DFT results

a-In–Ga–Zn–O with cation ratio In:Ga:Zn = 3:1:1, In atom (bonded to 6 O at 2.11 to 2.41 Å), pristine, quenched model 6
functional: DFT (r2SCAN)
remark: such values missed their lab check, which had only other elements; a learned potential made the glass
C_Q (e²qQ/h) of ¹¹⁵In: -95 MHz
asymmetry parameter η of the electric field gradient tensor: 0.76